Task: estimate the transition-state theory on optB88-vdW//r2SCAN+rVV10 result for the reaction O-[C4H12NSi]* + Hf(NEtMe)4 → O-Hf(NEtMe)3* + [C4H12NSi]NEtMe (Hf(NEtMe)4 = tetrakis(ethylmethylamido)hafnium) at a full inhibitor layer of bis(dimethylamino)dimethylsilane (bound by SiMe2(NMe2)2 + H* → SiC4H12N* + C2H7N; 2.1 per nm²), less one molecule per cell, on a-SiO2 with a surface OH coverage of 4.1 per nm² (1.45 nm² periodic slab, gas held at 10 Pa) (remark: not checked against measurements; one patch of a glass that a learned potential made; the reference layer relaxed to a lower form; the slab has a lower form; with estimated vibrations).
Answer: log10 of the rate constant from the adsorbed state in s⁻¹ at 250 °C -6.4

Task: estimate the transition-state theory on optB88-vdW//r2SCAN+rVV10 result for the reaction Ru(C6H6)(chd) → Ru(C6H6)* + chd (Ru(C6H6)(chd) = (benzene)(1,3-cyclohexadiene)ruthenium) at a full inhibitor layer of acetylacetone (enol) (bound by Hacac + NH2* → C5H7O2* + NH3; 3.4 per nm²), less one molecule per cell, on amorphous Si3N4 with 4.3 NH2 and 4.3 NH per nm² (1.16 nm² cell, gas at 10 Pa) (remark: not checked against measurements; from a constrained structure, not a true saddle; its edge-sharing tetrahedra may be unusually reactive; one patch of a glass that a learned potential made; the slab has a lower form; the true top may be higher; with estimated vibrations).
Answer: log10 of the rate constant from the adsorbed state in s⁻¹ at 250 °C -18.7

Q: What does transition-state theory on ωB97M-V//r2SCAN+rVV10 give for the reaction O-[C3H9Si]* + MoO2Cl2 → O-MoOCl2(O[C3H9Si])* at a full inhibitor layer of hexamethyldisilazane (bound by SiMe3(NHSiMe3) + H* → SiC3H9* + SiC3H11N; 2.7 per nm²) on a-Al2O3 with a surface OH coverage of 7.2 per nm² (1.11 nm² periodic slab, gas held at 10 Pa) (remark: not checked against measurements; one patch of a glass that a learned potential made; the slab has a lower form; with estimated vibrations)?
A: The log10 of the rate constant from the adsorbed state in s⁻¹ at 400 °C is 1.7.

Q: What does transition-state theory on HSE06-D3(BJ)//r2SCAN+rVV10 give for the reaction O-H* + HfI4 → O-HfI3* + HI at a full inhibitor layer of ethanol (bound by EtOH + OH* → C2H5O* + H2O; 5.9 per nm²) on a-HfO2 with a surface OH coverage of 6.7 per nm² (1.19 nm² periodic slab, gas held at 10 Pa) (remark: not checked against measurements; a lower path may exist; an unconfirmed saddle; one patch of a glass that a learned potential made; with estimated vibrations)?
A: The log10 of the rate constant from the adsorbed state in s⁻¹ at 250 °C is 7.3.

Task: estimate the transition-state theory on rev-vdW-DF2//r2SCAN+rVV10 result for the reaction HfCl4 → HfCl3* + Cl* at a full inhibitor layer of iodoethane (bound by EtI → C2H4* + I* + ½ H2; 2.7 per nm²), less one molecule per cell, on clean tungsten (110) surface (1.48 nm² periodic slab, gas held at 10 Pa) (remark: not checked against measurements; a lower path may exist; from a constrained structure, not a true saddle; the inhibitors move aside, over an unknown barrier; the reference layer relaxed to a lower form; the top may be a constrained point on the way into the layer; with estimated vibrations).
Answer: log10 of the rate constant from the adsorbed state in s⁻¹ at 250 °C 1.7

Task: estimate the transition-state theory on rev-vdW-DF2//r2SCAN+rVV10 result for the reaction SiMe3(NHSiMe3) → Si2C5H16N* + CH3* (SiMe3(NHSiMe3) = hexamethyldisilazane) on clean ruthenium (0001) surface (1.01 nm² periodic slab, gas held at 10 Pa) (remark: this method missed its lab check on sticking probabilities; with estimated vibrations).
Answer: log10 of the rate constant from the adsorbed state in s⁻¹ at 250 °C 5.3